Simulation summary

| Compound | Space group | Case | Functional | Result |
|---|---|---|---|---|
| Ag₈SiGe₃S₁₂ | P1, #1 | - | OFR2 | theoretical smallest direct gap 1.279 eV |
| monoclinic fergusonite NbLuO₄ | - | -1% uniaxial strain along [010] | HSE06 hybrid DFT | theoretical smallest direct gap 5.426 eV; hole effective mass (harmonic mean over directions) 1.690 mₑ; total energy per atom referenced to zero strain 0.792 meV/atom; uniaxial normal stress (compression negative) -2.157 GPa |
| half-Heusler InLiSi | - | - | optB88-vdW | theoretical smallest direct gap 0.244 eV |
| AgAlO2 | P63/mmc | -1.2% biaxial strain in the (11-20) plane | DFT-LDA | theoretical smallest direct gap 2.678 eV |
| Ca₃TeO₆ | R-3, #148 | - | HSE12s | theoretical smallest direct gap 6.525 eV; hole effective mass (harmonic mean over directions) 2.284 mₑ |
| Ca₂TeSe | P4/mmm, #123 | - | WC | theoretical smallest direct gap 0.189 eV |
| Y₂ZnSiN₄ | I-42m, #121 | - | vdW-DF | theoretical smallest direct gap 1.587 eV |
| C₂P₂O₆S₂ | C2/c, #15 | at 6 GPa | r²SCAN+D4+SOC | theoretical smallest direct gap 1.976 eV |